{"formula": "Zn₇MgSe₈", "sg": "#216", "case": "Au_Mg defect, ordered phase of the alloy", "xc": "DD-RSH-CAM", "d_NN(Au–Se) at q = +1 [angstrom]": 2.50, "off-center displacement of Au (charge state +1) [angstrom]": 0.14, "d_NN(Au–Se) at q = 0 [angstrom]": 2.53, "off-center displacement of Au (charge state 0) [angstrom]": 0.07, "d_NN(Au–Se) at q = -1 [angstrom]": 2.52, "off-center displacement of Au (charge state -1) [angstrom]": 0.09}